Computed values

MACE-MPA-0 (machine-learned potential) predicts that Bi<sub>2</sub>O<sub>3</sub> (0001) (R-3c, rhombohedral) (6.9 Å film) has a surface energy per unit area of 0.41 J m-2.
PBEsol predicts that zinc-blende AlN (110) (4.7 Å film) (remark: doubtful: it includes the strain energy of another functional's geometry) has a surface energy per unit area of 2.54 J m-2.